crystal	system	method	remark	Fermi level position above the InP VBM where the stable charge state changes between +2 and 0 [eV]
an O vacancy near the interface of Al2O3 on In-terminated InP(001)	0.1 Å into the amorphous Al2O3 from interface 1, the upper cation-terminated (001) face of InP against Al2O3	DFT-r2SCAN	one site in one model; includes a wider rearrangement of the stack; a lower structure may be missing; the same calculation in HSE06 missed its lab check	0.11
O-vacancy defect close to the HfO2-on-InP(001) interface (InP termination: In)	1.2 Å into the amorphous HfO2 from interface 1, the upper cation-terminated (001) face of InP against HfO2, at a site bonded to 2 Hf + 1 In	DFT-r2SCAN	one site in one model; a nearby site is lower; a lower state of another sort isn't counted; a lower structure may be missing; the same calculation in HSE06 missed its lab check	0.75